Calculated properties

r²SCAN+rVV10 run on a free-standing (001) film of 6 cation layers cut from tetragonal (P42/nmc) Hf0.5Zr0.5O2, indexed on a 3.6 × 3.6 × 5.2 Å cell, Hf and Zr in alternate planes, at +1.5% biaxial strain, bare, held to its symmetry (remark: not checked against measurements; keeps its phase only while its symmetry is held) finished: average cation Bader charge in cation layer 1 from the surface (averaged over both surfaces) = 2.60 e, average cation Bader charge in cation layer 2 from the surface (averaged over both surfaces) = 2.67 e, average cation Bader charge in cation layer 3 from the surface (averaged over both surfaces) = 2.67 e
r²SCAN+rVV10 run on Pca2_1 HfO2 (001) slab in vacuum (6 cation layers), bulk polarization along c, pristine surfaces, named by the polarization of the unrelaxed slab (remark: not checked against measurements; the film left that phase as it relaxed, and what it became depends on the search) finished: cation Bader charge averaged over cation layer 1 (layer 1 at the positive polar face) = 2.59 e, cation Bader charge averaged over cation layer 2 (layer 1 at the positive polar face) = 2.65 e, cation Bader charge averaged over cation layer 3 (layer 1 at the positive polar face) = 2.65 e, cation Bader charge averaged over cation layer 4 (layer 1 at the positive polar face) = 2.65 e, cation Bader charge averaged over cation layer 5 (layer 1 at the positive polar face) = 2.65 e, cation Bader charge averaged over cation layer 6 (layer 1 at the positive polar face) = 2.59 e
r²SCAN+rVV10 run on Pca2_1 ZrO2 (110) slab in vacuum (8 cation layers), pristine surfaces, 1×2 in-plane supercell, bulk polarization along c (remark: not checked against measurements) finished: average cation Bader charge in cation layer 1 from the surface (averaged over both surfaces) = 2.59 e, average cation Bader charge in cation layer 2 from the surface (averaged over both surfaces) = 2.67 e, average cation Bader charge in cation layer 3 from the surface (averaged over both surfaces) = 2.68 e, average cation Bader charge in cation layer 4 from the surface (averaged over both surfaces) = 2.68 e
r²SCAN+rVV10 run on a free-standing (100) film of 6 cation layers cut from rock salt (Fm-3m) ZnO, bare (remark: not checked against measurements) finished: average cation Bader charge in cation layer 1 from the surface (averaged over both surfaces) = 1.30 e, average cation Bader charge in cation layer 2 from the surface (averaged over both surfaces) = 1.31 e, average cation Bader charge in cation layer 3 from the surface (averaged over both surfaces) = 1.32 e
r²SCAN+rVV10 run on (110)-cut slab of B1-GaN (Fm-3m) with 7 cationic layers and vacuum on both sides, uncovered surfaces (remark: not checked against measurements; it may have no barrier to the lower form; only metastable) finished: average cation Bader charge in cation layer 1 from the surface (averaged over both surfaces) = 1.43 e, average cation Bader charge in cation layer 2 from the surface (averaged over both surfaces) = 1.71 e, average cation Bader charge in cation layer 3 from the surface (averaged over both surfaces) = 1.73 e, average cation Bader charge in cation layer 4 from the surface (averaged over both surfaces) = 1.72 e
r²SCAN+rVV10 run on free-standing (10-10) film of 3 cation layers cut from hexagonal (P-3m1) La2O3, pristine surface, indexed using lattice parameters 3.9, 3.9 and 6.1 Å (remark: not checked against measurements) finished: average cation Bader charge in cation layer 1 from the surface (averaged over both surfaces) = 2.05 e, average cation Bader charge in cation layer 2 from the surface (averaged over both surfaces) = 2.08 e
r²SCAN+rVV10 run on freestanding anatase (I41/amd) TiO2 (100) slab with 6 cation layers, uncovered surfaces (remark: not checked against measurements) finished: average cation Bader charge in cation layer 1 from the surface (averaged over both surfaces) = 2.28 e, average cation Bader charge in cation layer 2 from the surface (averaged over both surfaces) = 2.33 e, average cation Bader charge in cation layer 3 from the surface (averaged over both surfaces) = 2.36 e
r²SCAN+rVV10 run on free-standing rutile (P42/mnm) SnO2(101) slab with 6 cation layers, per face and per 27 Å² cell: 1 O exchanged, each for 2 F (remark: not checked against measurements) finished: average cation Bader charge in cation layer 1 from the surface (averaged over both surfaces) = 2.60 e, average cation Bader charge in cation layer 2 from the surface (averaged over both surfaces) = 2.60 e, average cation Bader charge in cation layer 3 from the surface (averaged over both surfaces) = 2.60 e
r²SCAN+rVV10 run on unsupported ultrathin film of alpha-phase Al2O3 (corundum, R-3c) consisting of 12 cation layers parallel to (10-10), orientation given for a 4.8 × 4.8 × 13.0 Å bulk cell, top and bottom each with 2 × (O exchanged for 2 F) per 62 Å² (remark: not checked against measurements) finished: ⟨q_Bader⟩ of cations in cation layer 1 (numbered from the higher-E_vac side) = 2.51 e, ⟨q_Bader⟩ of cations in cation layer 2 (numbered from the higher-E_vac side) = 2.51 e, ⟨q_Bader⟩ of cations in cation layer 3 (numbered from the higher-E_vac side) = 2.52 e, ⟨q_Bader⟩ of cations in cation layer 4 (numbered from the higher-E_vac side) = 2.52 e, ⟨q_Bader⟩ of cations in cation layer 5 (numbered from the higher-E_vac side) = 2.52 e, ⟨q_Bader⟩ of cations in cation layer 6 (numbered from the higher-E_vac side) = 2.52 e
r²SCAN+rVV10 run on a free-standing (110) film of 3 cation layers cut from rock salt (Fm-3m) MgO, bare (remark: not checked against measurements) finished: average cation Bader charge in cation layer 1 from the surface (averaged over both surfaces) = 1.65 e, average cation Bader charge in cation layer 2 from the surface (averaged over both surfaces) = 1.66 e
r²SCAN+rVV10 run on free-standing wz-AlN(11-20) (bulk space group P6_3mc, thickness of 10 cation layers), with 1 adsorbed HCl per face in a 27 Å² surface unit cell (remark: not checked against measurements) finished: average cation Bader charge in cation layer 1 from the surface (averaged over both surfaces) = 2.38 e, average cation Bader charge in cation layer 2 from the surface (averaged over both surfaces) = 2.42 e, average cation Bader charge in cation layer 3 from the surface (averaged over both surfaces) = 2.41 e, average cation Bader charge in cation layer 4 from the surface (averaged over both surfaces) = 2.42 e, average cation Bader charge in cation layer 5 from the surface (averaged over both surfaces) = 2.42 e